- LaRu₂SiAs in I4mm, tetragonal, at 4 GPa: PET-MAD-S 1.6 (machine-learned potential) lowest optical phonon at the zone centre (negative if imaginary) 105.8 cm⁻¹
- Hf₂SnPtS₈ in P3m1, trigonal: optB86b-vdW (remark: doubtful: it includes the strain energy of another functional's geometry) formation energy -1.1 eV per atom
- InSc3Ag2 in P4/mmm: r²SCAN formation energy -0.4 eV per atom
- PtCu₃ in Cmmm, orthorhombic, on the lattice of PtPd3: HISS density of states within about 0.2 eV of the Fermi level 0.254 states/eV per atom, mean Fermi velocity 9.661 10⁵ m/s